First-principles data

At the DD-r2SCAN level, Sb replacing Hf in HfZrO4 [Pc] (total spin moment of 1 μB in the -4 charge state and 0 μB in the -5 charge state) (remark: one charge is never the lowest (negative U); the same atoms are lower as another defect; an unsure charge correction; such values missed their lab check) shows an E(q = -4, Req of q = -5) − E(q = -4, Req of q = -4) of 1.29 eV, a Huang–Rhys factor S for relaxation in charge state -4 from the geometry of charge state -5 of 48, a ħΩ (charge -4, -4/-5 configuration coordinate) of 22 meV, an E(q = -5, Req of q = -4) − E(q = -5, Req of q = -5) of 1.17 eV, a Huang–Rhys factor S for relaxation in charge state -5 from the geometry of charge state -4 of 40 and a ħΩ (charge -5, -4/-5 configuration coordinate) of 24 meV. According to r2SCAN+rVV10, one triplet O2 molecule in amorphous GeO2 (at one cell's lowest site, centred 3.07 Å from the nearest atom of the undisturbed glass, closest contact O to O 2.93 Å) (remark: not checked against measurements; a learned potential made the glass; the search can miss sites where the gas takes an electron or reacts) has a solution energy E_sol (gas-phase reference, negative = bound) of -0.28 eV and a ZPE correction to E_sol of 0.02 eV. According to LAK on r2SCAN geometries, rutile GeO2 (P42/mnm) with H on 2.08% of the O sites (1.5×10²¹ cm⁻³) (periodic array of neutral dopants, at the undoped r2SCAN lattice, no spin-orbit coupling) (remark: the same calculation in HSE06 missed its lab check) has a calculated ΔEg (undoped host, same electron density, jellium background) of 0.005 eV, an upward shift of the absorption onset energy (pristine host, same electron density, uniform neutralising background) of 1.509 eV, a m*_opt (undoped host + jellium, same electron concentration) of 0.489 mₑ and an unscreened plasma frequency of the undoped host with the same number of electrons in a jellium background of 2.05 eV. According to TASK on r2SCAN+rVV10 geometries, an MFM capacitor at V = 0 (film: Pca21 Hf0.5Zr0.5O2 (001), both electrodes: TiN (111) with Ti termination) (8-cation-plane film, ordered alloy, TiN (rock salt) strained in-plane to the film, abrupt interfaces, single domain, P referenced to cubic fluorite, Ru replacing the metal in the electrode's interfacial plane at the top interface, P pointing away from the top interface) (remark: the same calculation in HSE06 missed its lab check; the film became distorted at an interface) has a conduction-band offset from the electrode Fermi level (P away from the interface) of 1.65 eV, an n-type SBH (polarization into the interface) of 0.49 eV, a hole barrier Φh at the interface with negative bound polarization charge of 3.65 eV and a hole barrier Φh at the interface with positive bound polarization charge of 4.81 eV. At the G0W0@ωB97X-D3(BJ)//ωB97X-D3(BJ) level, gaseous P(NH2)2 (name: diamidophosphorus) (remark: not checked against measurements) shows an EB of occupied level 13 (numbered from the HOMO, degenerate levels grouped) of 27.9 eV. At the HSE06-D3(BJ)//r2SCAN+rVV10 level, the reaction ZrBr* + F* + HBr(g) → ZrBr2* + HF(g) at the added Zr atom (originally bonded to 6 F) on (100) surface of β-ZrF4 with one ZrF4 unit added (1.54 nm² slab cell) (remark: not checked against measurements) shows a reaction energy ΔE for taking up the ligand of 0.24 eV. At the DFT-HSE06 level, Cl on C's site next to interstitial H in 4H-SiC [P63mc] (on the quasi-cubic site of C, net spin 0 μB at charge +2 and 1 μB at charge +1) (remark: such energies were too low in their lab check) shows a vertical luminescence energy for conduction-band electron capture, initial defect charge +2 of 0.50 eV, an optical ionization energy (vertical) for electron detrapping from charge +1 of 1.54 eV, a vertical emission energy for radiative hole capture at charge state +1 of 1.60 eV and a vertical hole photoionization energy of the defect in charge state +2 of 2.64 eV. According to HSE06 ΔSCF on r2SCAN+rVV10 geometries, a C atom (in C2H3O2; bonded to 2 O and C) of the adsorbed product of the step OH* + AcOH → OAc* + H2O on hydroxylated β-Ga2O3(010), with 5.8 terminal OH and 5.8 bridging OH per nm² (coverage 0.73 per nm²) (remark: not checked against measurements; the product may have lower forms; less sure, as electrons probably drifted into a level that the hole pulls down) has a C 1s core-level shift (CLS) from the line of C with bonds to 2 O and to C in gas-phase AcOH of -1.35 eV. According to r2SCAN+rVV10 on rescaled rev-vdW-DF2 geometries, I substituting for one Al atom at a depth of 4.2 Å in Al/Ru-terminated RuAl(110) (remark: the same calculation in rev-vdW-DF2 missed its lab check on pure metals; the slab may have a lower magnetic state) has a formation energy of substitutional I on the Al site relative to HI(g) − 1/2 H2(g) and Al(s) of 3.28 eV. At the optB88-vdW//rev-vdW-DF2 level, H* on EtCp-precovered Ru(10-15) (1.8 EtCp/nm²) (slab cell with a surface area of 1.69 nm²) (remark: the same calculation in rev-vdW-DF2 missed its lab check on clean surfaces; the clean surface's cell may differ in width) shows an adsorption energy difference from the bare surface (positive if weaker) of 0.01 eV. According to r2SCAN+rVV10, the ligand transfer F* + SOCl2 → Cl* + SOFCl, which hands Cl to a top Zn atom (originally bonded to 5 F) on (110) ZnF2 (1.65 nm² slab cell) (remark: this method missed its lab check on barriers; a lower path may exist; a more strongly bound state lies off this path) has a max_(i<j) (Ej − Ei) along the reaction path, including desorption of 0.99 eV. According to optB88-vdW//rev-vdW-DF2, breakdown of Ir(CH2CHCH2)(CO)3* into Ir(CH2CHCH2)(CO)2* and CO* on an Ir(211) surface carrying a preadsorbed O layer of 7.7 atoms per nm² (slab cell with a surface area of 1.82 nm²) (remark: the same calculation in rev-vdW-DF2 missed its lab check on clean surfaces' barriers; an adsorbed state may be short-lived; it may split as it lands) has a transition-state energy relative to the adsorbed reactant of 0.12 eV.